formula, space group, system, functional, workfunction [eV]
orthorhombic HfTi₂N₂(100) surface, Immm, 7.7 Å film, r²SCAN+D3(BJ)-ATM+SOC, 3.29